Simulation summary

Ta2NaKO6 (Amm2, no. 38), +4.5% biaxial strain in the (001) plane, other dimensions held
functional: PBEsol
strain energy per atom: 64.50 meV per atom
⟨σ_∥⟩ (tension positive): 16.42 GPa

Co4WNb5 (P4/mmm, no. 123), +0.75% uniaxial strain along [001]
functional: optB86b-vdW
N(E) within ~0.2 eV of E_F: 1.159 states/eV per atom

CdH12TeO9 (R3), on the lattice of MgH12TeO9
functional: evGW0@r2SCAN
computed minimum direct energy gap: 6.910 eV

Ga3InSb3As (R3m, no. 160)
functional: r²SCAN
computed band gap E_g: 0.19 eV